DFT results

Y6ScAlN8 (space group P2/m) / SevenNet-l3i5 (machine-learned potential) / shear modulus (Hill average): 93.83 GPa / Young's modulus (Hill average): 236.2 GPa / Poisson's ratio (Hill average): 0.258 / longitudinal speed of sound in a polycrystal: 7.276 km/s / transverse speed of sound in a polycrystal: 4.153 km/s / elastic Debye temperature: 574.4 K
MgSiB$_{4}$ (space group Cmmm) / MACE-MPA-0 (machine-learned potential) / shear modulus (Hill average): 72.99 GPa / Young's modulus (Hill average): 190.9 GPa / highest zone-centre vibration of the computed cell: 765.0 cm⁻¹ / energy relative to the P6/mmm order: 15.00 meV/atom / Poisson's ratio (Hill average): 0.308 / longitudinal speed of sound in a polycrystal: 9.424 km/s
TaNbSi2P2 (space group Pm) / DFT-r2SCAN (remark: doubtful: the cell's symmetry or starting geometry may have kept it from a lower structure) / shear modulus (Hill average): 69.41 GPa / Young's modulus (Hill average): 178.2 GPa
TiSCl (space group C2/m) / r2SCAN+rVV10 / shear modulus (Hill average): 19.47 GPa / Young's modulus (Hill average): 49.08 GPa / Poisson's ratio (Hill average): 0.261
CaLa2O4 (space group Fd-3m), on the lattice of CaY2O4 / DFT-r2SCAN / shear modulus (Hill average): 8.34 GPa / Young's modulus (Hill average): 24.63 GPa / elastic constant C11: 185.4 GPa / elastic constant C12: 183.5 GPa / elastic constant C44: 23.42 GPa
Mn$_{4}$Rh$_{4}$Ir$_{3}$RuSi$_{4}$ (space group P$\bar{4}$3m) / MACE-MPA-0 (machine-learned potential) / shear modulus (Hill average): 62.76 GPa / Young's modulus (Hill average): 172.6 GPa / elastic constant C11: 274.6 GPa / elastic constant C12: 208.7 GPa / elastic constant C44: 96.41 GPa / Poisson's ratio (Hill average): 0.375
Sc$_{2}$Y$_{2}$GaSb$_{5}$ (scandium yttrium gallium antimonide) (space group R$\bar{3}$m) / PET-OMAD-S (machine-learned potential) / shear modulus (Hill average): 22.50 GPa / Young's modulus (Hill average): 60.32 GPa / elastic constant C11: 87.78 GPa / elastic constant C12: 46.14 GPa / elastic constant C13: 52.94 GPa / elastic constant C33: 88.67 GPa
ordered In$_{0.4}$Ga$_{0.6}$N (space group R3m) / PET-MAD-S 1.6 (machine-learned potential) / shear modulus (Hill average): 77.84 GPa / Young's modulus (Hill average): 201.4 GPa / elastic constant C11: 284.4 GPa / elastic constant C12: 103.8 GPa / elastic constant C13: 85.13 GPa / elastic constant C33: 351.0 GPa
intermetallic Ni$_{3}$CoPt$_{4}$ (space group C2/m) / PET-OMat-S (machine-learned potential) / shear modulus (Hill average): 91.01 GPa / Young's modulus (Hill average): 237.5 GPa / Poisson's ratio (Hill average): 0.305 / longitudinal speed of sound in a polycrystal: 4.529 km/s / transverse speed of sound in a polycrystal: 2.401 km/s / elastic Debye temperature: 336.8 K
Li$_{2}$MgI$_{4}$ (lithium magnesium iodide) (space group Cmmm) / vdW-DF2 / shear modulus (Hill average): 11.89 GPa / Young's modulus (Hill average): 29.86 GPa / Poisson's ratio (Hill average): 0.256 / longitudinal speed of sound in a polycrystal: 3.006 km/s / transverse speed of sound in a polycrystal: 1.721 km/s
Sc$_{4}$SbTe$_{3}$ (space group P2/c) / MACE-MPA-0 (machine-learned potential) / shear modulus (Hill average): 30.03 GPa / Young's modulus (Hill average): 76.91 GPa / highest zone-centre vibration of the computed cell: 200.1 cm⁻¹ / energy relative to the I4/mmm order: -4.512 meV/atom / Poisson's ratio (Hill average): 0.280 / longitudinal speed of sound in a polycrystal: 4.224 km/s
intermetallic UCuBi$_{2}$ (space group P4/nmm) / SevenNet-0 (machine-learned potential) (remark: not the ground state) / shear modulus (Hill average): 14.17 GPa / Young's modulus (Hill average): 39.70 GPa / elastic constant C11: 88.04 GPa / elastic constant C12: 80.79 GPa / elastic constant C13: 50.76 GPa / elastic constant C33: 76.53 GPa
intermetallic Mn$_{2}$PtNi$_{9}$ (space group P4/mmm) / MACE-MPA-0 (machine-learned potential) / shear modulus (Hill average): 95.29 GPa / Young's modulus (Hill average): 245.6 GPa / elastic constant C11: 281.2 GPa / elastic constant C12: 154.4 GPa / elastic constant C13: 150.3 GPa / elastic constant C33: 272.8 GPa
Ta$_{3}$NiGe$_{2}$Si$_{2}$ (space group Pmm2) / MACE-MPA-0 (machine-learned potential) (remark: doubtful: it relaxed to a cell whose proportions differ from the given one's by over 8%) / shear modulus (Hill average): 47.29 GPa / Young's modulus (Hill average): 129.9 GPa / Poisson's ratio (Hill average): 0.373 / longitudinal speed of sound in a polycrystal: 4.653 km/s / transverse speed of sound in a polycrystal: 2.092 km/s / elastic Debye temperature: 282.2 K
intermetallic HfRhGa (space group P$\bar{6}$2m) / MACE-MPA-0 (machine-learned potential) / shear modulus (Hill average): 57.49 GPa / Young's modulus (Hill average): 153.6 GPa / elastic constant C11: 260.7 GPa / elastic constant C12: 142.8 GPa / elastic constant C13: 130.1 GPa / elastic constant C33: 152.9 GPa
intermetallic CoAgNi$_{4}$Al$_{8}$ (space group P2/m) / MACE-MPA-0 (machine-learned potential) / shear modulus (Hill average): 71.75 GPa / Young's modulus (Hill average): 182.2 GPa / Poisson's ratio (Hill average): 0.269 / longitudinal speed of sound in a polycrystal: 6.545 km/s / transverse speed of sound in a polycrystal: 3.677 km/s / elastic Debye temperature: 507.9 K
intermetallic Nb$_{3}$V$_{2}$W$_{3}$ (space group Immm) / PET-MAD-S 1.6 (machine-learned potential) / shear modulus (Hill average): 56.78 GPa / Young's modulus (Hill average): 152.6 GPa / Poisson's ratio (Hill average): 0.344 / longitudinal speed of sound in a polycrystal: 4.479 km/s / transverse speed of sound in a polycrystal: 2.185 km/s / elastic Debye temperature: 288.4 K
HfNAt (space group Pmmn) / vdW-DF2 / shear modulus (Hill average): 22.38 GPa / Young's modulus (Hill average): 55.58 GPa / Poisson's ratio (Hill average): 0.242
V2Ta4C3N3 (space group P3m1), on the lattice of V2W4C3N3 / PET-OMat-S (machine-learned potential) / shear modulus (Hill average): 206.2 GPa / Young's modulus (Hill average): 523.5 GPa / elastic constant C11: 654.3 GPa / elastic constant C12: 230.6 GPa / elastic constant C13: 211.8 GPa / elastic constant C33: 802.1 GPa
ZnAl$_{2}$GeO$_{6}$ (space group P$\bar{3}$m1), at the lattice parameters of ZnGa$_{2}$GeO$_{6}$ / SevenNet-l3i5+D3(BJ) (machine-learned potential) / shear modulus (Hill average): 43.70 GPa / Young's modulus (Hill average): 107.4 GPa / elastic constant C11: 246.1 GPa / elastic constant C12: 99.76 GPa / elastic constant C13: 19.54 GPa / elastic constant C33: 45.03 GPa
MnZnF4 (space group Pnc2) / PET-OMat-S (machine-learned potential) (remark: not the ground state) / shear modulus (Hill average): 26.59 GPa / Young's modulus (Hill average): 71.98 GPa / energy relative to the P-1 structure: -1.35 meV/atom / Poisson's ratio (Hill average): 0.353 / longitudinal speed of sound in a polycrystal: 5.250 km/s / transverse speed of sound in a polycrystal: 2.500 km/s
AgCu$_{2}$PTe$_{4}$ (space group Ama2) / PET-OMat-S (machine-learned potential) / shear modulus (Hill average): 10.94 GPa / Young's modulus (Hill average): 30.38 GPa / highest zone-centre vibration of the computed cell: 270.4 cm⁻¹ / energy relative to the I-42m order: 58.88 meV/atom / Poisson's ratio (Hill average): 0.389 / longitudinal speed of sound in a polycrystal: 3.214 km/s
intermetallic IrNi$_{4}$Ag$_{3}$ (space group P3m1) / PET-OMat-S (machine-learned potential) / shear modulus (Hill average): 46.58 GPa / Young's modulus (Hill average): 126.8 GPa / elastic constant C11: 249.2 GPa / elastic constant C12: 136.1 GPa / elastic constant C13: 95.92 GPa / elastic constant C33: 223.8 GPa
Sr$_{2}$W$_{2}$N$_{5}$ (strontium tungsten nitride) (space group C2/m) / PET-OMAD-S (machine-learned potential) / shear modulus (Hill average): 52.88 GPa / Young's modulus (Hill average): 137.5 GPa / Poisson's ratio (Hill average): 0.300 / longitudinal speed of sound in a polycrystal: 5.035 km/s / transverse speed of sound in a polycrystal: 2.692 km/s / elastic Debye temperature: 359.1 K
LaRu$_{2}$Zn$_{2}$C (lanthanum ruthenium zinc carbide) (space group P4/mmm) / PET-OMat-S (machine-learned potential) / shear modulus (Hill average): 84.24 GPa / Young's modulus (Hill average): 211.2 GPa / elastic constant C11: 314.1 GPa / elastic constant C12: 94.62 GPa / elastic constant C13: 74.52 GPa / elastic constant C33: 203.9 GPa
Nb3IrNi3Si5 (space group R3m) / MACE-MPA-0 (machine-learned potential) / shear modulus (Hill average): 29.56 GPa / Young's modulus (Hill average): 83.47 GPa / elastic constant C11: 194.2 GPa / elastic constant C12: 110.2 GPa / elastic constant C13: 149.9 GPa / elastic constant C33: 259.4 GPa
Hg$_{5}$ZnS$_{3}$Se$_{3}$ (space group P3m1) / Stillinger-Weber (force field) / shear modulus (Hill average): 23.54 GPa / Young's modulus (Hill average): 62.84 GPa / elastic constant C11: 97.32 GPa / elastic constant C12: 49.23 GPa / elastic constant C13: 44.25 GPa / elastic constant C33: 100.8 GPa
LiZrIrSi (lithium zirconium iridium silicide) (space group F$\bar{4}$3m) / MACE-MPA-0 (machine-learned potential) / shear modulus (Hill average): 80.78 GPa / Young's modulus (Hill average): 214.3 GPa / elastic constant C11: 279.0 GPa / elastic constant C12: 169.6 GPa / elastic constant C44: 105.0 GPa / Poisson's ratio (Hill average): 0.327
Zr$_{6}$RuS (zirconium ruthenium sulfide) (space group P$\bar{1}$) / MACE-MPA-0 (machine-learned potential) / shear modulus (Hill average): 38.19 GPa / Young's modulus (Hill average): 103.2 GPa / Poisson's ratio (Hill average): 0.351 / longitudinal speed of sound in a polycrystal: 4.974 km/s / transverse speed of sound in a polycrystal: 2.381 km/s / elastic Debye temperature: 289.1 K
intermetallic LuNi$_{2}$Al$_{5}$ (space group Immm) / MACE-MPA-0 (machine-learned potential) / shear modulus (Hill average): 56.16 GPa / Young's modulus (Hill average): 143.0 GPa / Poisson's ratio (Hill average): 0.273 / longitudinal speed of sound in a polycrystal: 5.705 km/s / transverse speed of sound in a polycrystal: 3.189 km/s / elastic Debye temperature: 418.9 K
PbTi$_{2}$SnO$_{6}$ (lead titanium tin oxide) (space group Amm2) / SevenNet-l3i5 (machine-learned potential) / shear modulus (Hill average): 32.66 GPa / Young's modulus (Hill average): 82.11 GPa / Poisson's ratio (Hill average): 0.257 / longitudinal speed of sound in a polycrystal: 4.079 km/s / transverse speed of sound in a polycrystal: 2.333 km/s / elastic Debye temperature: 317.8 K
Ca$_{2}$AgBiSe$_{4}$ (calcium silver bismuth selenide) (space group P2/m) / PET-MAD-S 1.6 (machine-learned potential) / shear modulus (Hill average): 26.54 GPa / Young's modulus (Hill average): 68.52 GPa / Poisson's ratio (Hill average): 0.291 / longitudinal speed of sound in a polycrystal: 3.967 km/s / transverse speed of sound in a polycrystal: 2.154 km/s / elastic Debye temperature: 241.9 K